[PBE] β-silicon nitride, +2% isotropic strain within the (10-10) plane: CBM effective mass = 0.50 m0 [experiment: Si3N4 (amorphous): electron mass = 0.5 m_e (film, approximate value)]
[LAK] AlAsIn2N4 (I-4): CBM effective mass = 0.62 m0